First-principles data

| Formula | Symmetry | System | Functional | Remark | Defect formation enthalpy ΔH_f [eV] |
|---|---|---|---|---|---|
| PtNiF2 | R-3m | neutral F self-interstitial, 36-atom cell, chemical potentials of the pure elements | r2SCAN | doubtful | -1.89 |
| Zr6GaBi2 | P-62m | neutral Bi vacancy, 27-atom cell, chemical potentials of the pure elements | LDA | doubtful: it includes the strain energy of another functional's geometry | 4.44 |